First-principles data

crystal  symmetry  functional  ΔEf [eV atom⁻¹]
Ir4La8Pd  C2/m  r2SCAN meta-GGA  -0.72
Nb2As3  C2/m  r2SCAN meta-GGA  -0.51
Mo3NPt2  P4_132  r2SCAN meta-GGA  -0.41
chalcopyrite AlCuTe2  -  r2SCAN+rVV10  -0.40